First-principles data

crystal & case & method & remark & result \\
\hline
isolated neutral Kr–Rh atom pair & lowest-energy electronic solution found & scalar-relativistic r²SCAN & - & energy of the next electron configuration found above the lowest at 0.35 Å separation 0.25 eV; energy of the next electron configuration found above the lowest at 0.45 Å separation 0.93 eV; energy of the next electron configuration found above the lowest at 1.1 Å separation 0.18 eV; energy of the next electron configuration found above the lowest at 1.2 Å separation 0.48 eV; energy of the next electron configuration found above the lowest at 1.3 Å separation 0.79 eV; energy of the next electron configuration found above the lowest at 1.4 Å separation 0.81 eV \\
isolated neutral Si–Sb atom pair & lowest-energy electronic solution found & scalar-relativistic r²SCAN & the basis may hold a barely bound electron too tightly & energy of the next electron configuration found above the lowest at 0.4 Å separation 0.03 eV \\
an isolated pair of neutral Na and K atoms & lowest electronic state found & scalar-relativistic r²SCAN & - & energy of the next electron configuration found above the lowest at 1 Å separation 0.92 eV; energy of the next electron configuration found above the lowest at 2.4 Å separation 0.98 eV; energy of the next electron configuration found above the lowest at 2.6 Å separation 0.94 eV; energy of the next electron configuration found above the lowest at 2.8 Å separation 0.90 eV \\
an isolated pair of neutral Na and Mo atoms & lowest electronic state found & scalar-relativistic r²SCAN & - & energy of the next electron configuration found above the lowest at 0.7 Å separation 0.64 eV; energy of the next electron configuration found above the lowest at 0.8 Å separation 0.32 eV; energy of the next electron configuration found above the lowest at 0.9 Å separation 0.41 eV; energy of the next electron configuration found above the lowest at 1 Å separation 0.69 eV; energy of the next electron configuration found above the lowest at 1.1 Å separation 0.81 eV; energy of the next electron configuration found above the lowest at 1.2 Å separation 0.89 eV \\
isolated neutral Co–Cs atom pair & lowest-energy electronic solution found & scalar-relativistic r²SCAN & - & energy of the next electron configuration found above the lowest at 2 Å separation 0.98 eV; energy of the next electron configuration found above the lowest at 2.2 Å separation 0.58 eV; energy of the next electron configuration found above the lowest at 2.4 Å separation 0.25 eV \\
isolated neutral B–Ni atom pair & lowest-energy electronic solution found & scalar-relativistic r²SCAN & - & energy of the next electron configuration found above the lowest at 0.1 Å separation 0.89 eV; energy of the next electron configuration found above the lowest at 0.125 Å separation 0.85 eV; energy of the next electron configuration found above the lowest at 0.15 Å separation 0.67 eV; energy of the next electron configuration found above the lowest at 0.2 Å separation 0.23 eV; energy of the next electron configuration found above the lowest at 0.25 Å separation 0.06 eV; energy of the next electron configuration found above the lowest at 0.3 Å separation 0.11 eV \\
an isolated pair of neutral Cl and Mn atoms & lowest electronic state found & scalar-relativistic r²SCAN & - & energy of the next electron configuration found above the lowest at 0.4 Å separation 0.97 eV; energy of the next electron configuration found above the lowest at 0.7 Å separation 0.57 eV; energy of the next electron configuration found above the lowest at 1 Å separation 0.40 eV; energy of the next electron configuration found above the lowest at 1.1 Å separation 0.44 eV; energy of the next electron configuration found above the lowest at 1.2 Å separation 0.55 eV; energy of the next electron configuration found above the lowest at 1.3 Å separation 0.95 eV \\
isolated neutral Zn–Ir atom pair & lowest-energy electronic solution found & scalar-relativistic r²SCAN & - & energy of the next electron configuration found above the lowest at 2 Å separation 0.01 eV; energy of the next electron configuration found above the lowest at 2.2 Å separation 0.30 eV \\